First-principles data

When a (1 0 0)-oriented TiVAl2 surface [I4/mmm, tetragonal] (thickness t = 5.8 Å) is calculated with r2SCAN (remark: doubtful), the total magnetic moment per atom is 0.10 μB/atom.
We ran MS1 on Nb2Mn3Al [P6_3/mmc, hexagonal] and found that its total magnetic moment per atom is 0.45 μB/atom.
We ran r2SCAN on a thin film exposing the (100) face of FePtNi (around 8 Å in thickness, indices relative to the ordered structure's axes, outermost Fe exchanged for Pd) and found that its total magnetic moment per atom is 0.97 μB/atom.
We ran r2SCAN on a (1 0 0)-oriented SrFeO2Cl surface [C2/m, monoclinic] (thickness t = 9.5 Å) (remark: not the ground state) and found that its total magnetic moment per atom is 0.80 μB/atom.
When a (1 1 0)-oriented CrPd4 surface [I4/m, tetragonal] (thickness t = 4.3 Å) is calculated with HISS (remark: not the ground state), the total magnetic moment per atom is 0.83 μB/atom.
When a (1 0 0)-oriented FeCo3Pd3 surface [Imm2, orthorhombic] (thickness t = 5.3 Å) is calculated with HSE06, the total magnetic moment per atom is 1.46 μB/atom.
When CoPd7Pt [Imm2] is calculated with OFR2, the total magnetic moment per atom is 0.48 μB/atom.
We ran AM05 on TaRuCoGa [F-43m, cubic] and found that its total magnetic moment per atom is 0.16 μB/atom.
When a (11-20)-oriented FePtPdNi surface [R3m, rhombohedral] (thickness t = 4.0 Å) is calculated with r2SCAN, the total magnetic moment per atom is 1.27 μB/atom.
We ran LDA on a thin film exposing the (100) face of Ir3Ni (roughly 8 Å in thickness, outermost Ir sites occupied by Pt) and found that its total magnetic moment per atom is 0.00 μB/atom.
We ran r2SCAN on Sr2CoTcO6 [I4/m, tetragonal] (remark: not the ground state) and found that its total magnetic moment per atom is 0.20 μB/atom.
When CdI2-type VBr2 [P-3m1] is calculated with LDA (VWN) (remark: not the ground state), the total magnetic moment per atom is 1.00 μB/atom.
As measured, DyCuAl (P-62m) has a saturation moment per atom of 2.89 μB (Fe2P type, printed per rare-earth atom). We ran TM on DyCuAl [P-62m, hexagonal] and found that its total magnetic moment per atom is 1.66 μB/atom.
We ran r2SCAN on a (1 1 0)-oriented MnCo3Al4 surface [P4/mmm, tetragonal] (thickness t = 4.0 Å) and found that its total magnetic moment per atom is 0.91 μB/atom.
We ran r2SCAN on a (1 1 0)-oriented Nb2CrMn surface [Fm-3m, cubic] (thickness t = 10.8 Å) and found that its total magnetic moment per atom is 0.52 μB/atom.
We ran HSE06 on a thin film exposing the (101) face of Nb2Pt (roughly 12 Å in thickness, outermost Nb sites occupied by V) and found that its total magnetic moment per atom is 0.20 μB/atom.
We ran PBEsol on PdPtNi3 [Pm] and found that its total magnetic moment per atom is 0.54 μB/atom.
When a (1 0 0)-oriented TiMn2Ga5 surface [I4/mmm, tetragonal] (thickness t = 3.8 Å) is calculated with r2SCAN, the total magnetic moment per atom is 1.08 μB/atom.
When the (001) surface of VOF [P41212] (7.6 Å film) is calculated with HSE06, the total magnetic moment per atom is 0.67 μB/atom.
When the (100) surface of MnGa3 [P42/mnm] (6.2 Å film) is calculated with r2SCAN, the total magnetic moment per atom is 0.81 μB/atom.
We ran WC on CrRh3 [Pm-3m, cubic] and found that its total magnetic moment per atom is 0.30 μB/atom.
When a (10-11)-oriented CoAs2O6 surface [P-31m, trigonal] (thickness t = 12.1 Å) is calculated with r²SCAN+rVV10 (remark: not the ground state), the total magnetic moment per atom is 0.33 μB/atom.
When a (1 1 0)-oriented quaternary Heusler TiFeCoSn surface (thickness t = 6.3 Å) is calculated with LDA (remark: doubtful), the total magnetic moment per atom is 0.25 μB/atom.
When Ni2Co5CuAl8 [Amm2, orthorhombic] is calculated with BEEF-vdW, the total magnetic moment per atom is 0.14 μB/atom.